DFT results

[r²SCANh] BeCu₃O₄ (space group P4₂/mmc, tetragonal): average volume per atom = 9.6 Å³/atom
[r²SCAN] WGa₂N₄ (space group P4₁22, tetragonal): average volume per atom = 10.9 Å³/atom
[r²SCAN] MoZn₃O₅ (space group Pca2₁, orthorhombic): average volume per atom = 11.1 Å³/atom
[r²SCAN+U+rVV10] CrAuF₇ (space group P-1, triclinic): average volume per atom = 12.6 Å³/atom